Calculated properties

At the GGA-PBEsol level, the band of the N-C stretch of CH2 bonded to C and N (mixed with the N-C stretch of CH3 bonded to N; the higher in wavenumber of 2 such; 3 modes per cell) at the reacting site after the step N-H* + Hf(NEtMe)4 → N-Hf(NEtMe)3* + HNEtMe on Si(100)-(2×1), with one NH2 and one H on each dimer, and every NH2 on the same side of the row (1.2 nm² cell) (remark: not checked against measurements; the product may have lower forms; rough, from few k-points) shows an IR band intensity per simulation cell (sum over both field directions parallel to the surface) of 190 km/mol.
At the r2SCAN molecular dynamics level, a struck W lattice atom in WSe2 (2H polytype (6 Se neighbours), 150-atom box at 0 K on the r2SCAN+rVV10 lattice, knock-on velocity parallel to [0.69 0.31 -1 -0.51], 31° from head-on at a bonded neighbour, clearing the Se atom 2.2 Å ahead by 1.3 Å, single 27.1 eV knock-on run) shows a final N_vac(Se) of 0.00, a final N_vac(W) of 1, a number of surviving interstitials, off-site atoms and antisites of 1, a like-atom replacement count of 0.00 and a final PKA displacement of 2.7 Å.
According to r2SCAN+rVV10, NH2 adsorbed on bare rutile SnO2(110) (coverage 0.78 per nm², intact) has an E_def(surface) of 0.19 eV, an adsorbate preparation energy of 0.13 eV, an interaction term of the adsorption energy, with adsorbate and surface in their deformed geometries of -2.02 eV, a nonlocal dispersion component of E_ads of -0.15 eV and a change in vibrational zero-point energy (ZPE) due to adsorption of 0.12 eV.
At the r2SCAN with semicore states level, an O atom (bonded to 3 Ga at 1.84 to 1.89 Å) in a-GaZnO (Ga:Zn = 1:1) (non-defective cell, melt-quench realization 6) (remark: such values missed their lab check; a learned potential made the glass) shows a NQCC C_Q for ¹⁷O of 5.92 MHz.
At the PBEsol on HSE06 geometries level, Tc on Ti's site in rutile TiO2 in P42/mnm (charge +1, spin 1, about C2 symmetry, nucleus: O with 2 Ti at 1.95 to 1.96 Å and 1 Tc at 1.99 Å, 1.99 Å from the atom with the most spin, mean of 2 alike) (remark: the sign means little, as η is near 1) shows a ¹⁷O quadrupole coupling constant of -2.51 MHz.
According to binary-encounter-Bethe (BEB) theory on G0W0 levels//ωB97X-D3(BJ), gaseous SiF2(OiPr) (name: difluoro(isopropoxo)silicon) (remark: not checked against measurements) has a total EI cross section (70 eV) of 14.3 Å², a total EI cross section (100 eV) of 14.5 Å², a total EI cross section (200 eV) of 12.1 Å², a total EI cross section (500 eV) of 7.45 Å² and a total EI cross section (1000 eV) of 4.60 Å².
According to HSE, N substituting for O neighboring Cu at an interstitial site in α-Al2O3 (charge +1, spin 1/2, about C1 symmetry, nucleus: O with 4 Al at 1.92 to 2.09 Å and 1 Cu at 2.04 Å, 2.04 Å from the atom with the most spin, mean of 2 alike) has a PAW-sphere p spin population of the atom of 0.025 electrons.
At the r²SCAN level, vacancy-assisted diffusion of substitutional Cl on O sites in rhombohedral LaAlO3 (path: the lowest for long-range travel, charge +3) (remark: rough, as the host's stress is far from linear; the pair may not be bound; a rival form or path lies close; an unconfirmed saddle; not checked against measurements) shows a lowest eigenvalue of the saddle-point elastic dipole tensor relative to the orientation-averaged ground state (positive for lattice expansion) of -8.9 eV, a ΔP2 (ΔP1 ≤ ΔP2 ≤ ΔP3), principal values of the saddle-point elastic dipole minus the orientation-averaged ground-state dipole, positive = expansive of 6.6 eV and a largest principal value of the saddle-point elastic dipole tensor relative to the orientationally averaged ground-state dipole tensor (positive for lattice expansion) of 10.6 eV.
According to r2SCAN+rVV10//rev-vdW-DF2, the splitting of surface-bound HCOOH into surface-bound CHOH and one O adatom on Mo(321) with C6H5C2H5 preadsorbed at an areal density of 1.2 nm⁻² (1.67 nm² cell, PhEt: ethylbenzene) (remark: the same calculation in rev-vdW-DF2 missed its lab check on clean surfaces' barriers) has an ETS − EIS, with the adsorbed reactant as initial state of 0.53 eV and an activation energy of the reverse reaction from the separately adsorbed products of 1.71 eV.
At the r2SCAN ΔSCF level, Ga on the As site neighboring Mg substituting for Ga in ZB GaAs (charge +3, atom: Mg with 3 As at 2.74 Å and 6 Ga at 2.77 to 3.26 Å, part of the defect) (remark: such values missed their lab check, which had only other elements; one k-point can split like atoms by about 0.3 eV; the frozen core may make Mg's shifts 10 to 20% too large) shows a Mg 2p binding energy minus that of magnesium substituting for gallium in charge state -1 of 2.18 eV, an initial-state component of the Mg 2p XPS chemical shift, referenced to magnesium substituting for gallium in the -1 charge state of 2.39 eV and a final-state relaxation contribution to the Mg 2p BE shift (reference: Mg on the Ga sublattice at charge -1) of -0.21 eV.
At the binary-encounter-Bethe (BEB) theory on G0W0 levels//ωB97X-D3(BJ) level, gaseous GeCl3(acac) (name: (acetylacetonato)trichlorogermane) (remark: not checked against measurements) shows a total EI cross section (10 eV) of 0.00303 Å², a total EI cross section (12 eV) of 0.722 Å², a total EI cross section (15 eV) of 3.73 Å², a total EI cross section (20 eV) of 9.98 Å², a total EI cross section (30 eV) of 19.1 Å² and a total EI cross section (50 eV) of 26.7 Å².
At the LAK ΔSCF on r2SCAN geometries level, a W atom (bonded to 10 W at 2.65 to 3.15 Å and 1 Hf at 3.15 Å; 3.8 Å from the defect's centre; in the electrode's outer plane) at N on O's site (1.5 Å outside the electrode's outer plane) in a stack of monoclinic HfO2(010) between W(110) electrodes (remark: atoms' shifts narrowly missed their lab check; one small model of the interface; atoms move off their sites) shows a W 4f7/2 XPS peak position in binding energy (EF = 0, calibrated to one measured peak) of 30.54 eV and a W 4f core-level shift relative to the mean binding energy inside the defect-free electrode of -0.53 eV.